Calculated properties

Compound, Case, Theory, Remark, "Change in atomic-sphere s occupancy Δns (same atom, with the defect minus without)"
a-InGaO (In:Ga = 1:2), "In atom (with a share of the trapped electrons; neighbours O at 2.01, 2.10 and 2.22 Å; nearest metal Ga at 2.49 Å; 2.19 Å from the defect) at an O vacancy (charge 0; the missing O was bonded to 1 In and 2 Ga; nearest metals Ga at 1.6 Å, Ga at 1.8 Å, In at 2.2 Å, Ga at 3.2 Å and Ga at 3.5 Å)", r2SCAN, a learned potential made the glass, 0.17
InGaZnO4 in the amorphous phase, "Zn atom (with a share of the trapped electrons; neighbours O at 1.92 and 1.95 Å; nearest metal Ga at 2.40 Å; 4.44 Å from the defect) at an O vacancy holding one H (charge -1; as H on metal; the missing O was bonded to 2 Ga and 2 Zn; nearest metals Zn at 2.0 Å, Ga at 2.0 Å, Zn at 2.0 Å, Ga at 2.4 Å and Zn at 3.3 Å)", r2SCAN, "a learned potential made the glass; metals trap two of the electrons, and in HSE06 such forms are almost never as stable as charge +1", 0.10